Formula; Space group; Case; Theory; Remark; Result
ScZnAlSn; Pmmm; -; HSE12s; -; computed electronic band gap 0.0 eV
BSe; Fmm2; -; HSE; -; computed electronic band gap 2.7 eV
Cu2Ga2Sn; P-3m1; -; PET-OMat-S (machine-learned potential); -; wavenumber of the lowest-lying optical phonon at the Brillouin zone centre (negative if imaginary) 61.88 cm-1
KTlGe2H6; Pm; -; r²SCAN; -; "directional harmonic mean hole mass ⟨1/mh*⟩⁻¹ 1.175 m0; Hill-averaged shear modulus GH 5.22 GPa; E_VRH 13.62 GPa; isotropic Poisson ratio (VRH) 0.305; vL (polycrystal) 2.204 km/s"
SnPtS3Se; Pm; -; RPA@r²SCAN; -; enthalpy of formation -0.5 eV per atom
IF5; Cmc21; at 1 GPa; GW (G₀W₀@r²SCAN); -; computed electronic band gap 8.6 eV
Pt7In3; C2/m; uniaxial [010] strain of +1.6%; SevenNet-0 (machine-learned potential); -; "strain energy 0.885 meV atom⁻¹; uniaxial stress (+ tensile, − compressive) 1.041 GPa"
Sc4BSb2; I4/mmm; (100) biaxial strain, ε = -3%; SevenNet-0 (machine-learned potential); -; "strain energy 21.22 meV atom⁻¹; mean biaxial stress (tension positive) -5.449 GPa"
SmFe2C2; I4/mmm; (100) biaxial strain, ε = +3%; r²SCAN; doubtful; "average DOS within approximately ±0.2 eV of the Fermi level 0.982 states/eV per atom; electron spin polarization in an energy window around EF 66.76 %; largest local spin magnetic moment μ_spin 5.351 Bohr magnetons"
Mn2Fe3Pt5; P4/mmm; -; r²SCAN; not the ground state; "transverse wave speed cT in a polycrystalline solid 2.372 km/s; Debye temperature from elastic constants 325.5 K"
W2Pt2AlCu; P21/m; -; DFT-LDA; -; average DOS within approximately ±0.4 eV of the Fermi level 0.542 states/eV per atom
SrEu4Ag5; P4/mmm; -; PET-OMat-S (machine-learned potential); -; "elastic constant C44 17.65 GPa; isotropic Poisson ratio (VRH) 0.318; vL (polycrystal) 2.722 km/s; transverse wave speed cT in a polycrystalline solid 1.405 km/s; Debye temperature from elastic constants 153.0 K"
V2CrIr9; P4/mmm; -; r²SCAN; -; volume per atom 14 Å³ per atom
CaAu4Bi4; I4/m; -; GGA-PBEsol; -; compression modulus 56 GPa
LaSO; Cmce; (010) biaxial strain, ε = -1.2%; r²SCAN; -; electron effective mass m* 0.67 m0
Cs2Ag2HfSe4; C222; -; r²SCAN; -; "unit-cell parameter a 6.334 Å; cell length b 14.49 Å; lattice parameter c 6.314 Å; D_calc 5.593 g/cm³; mean nearest-neighbour (NN) spacing 2.827 Å"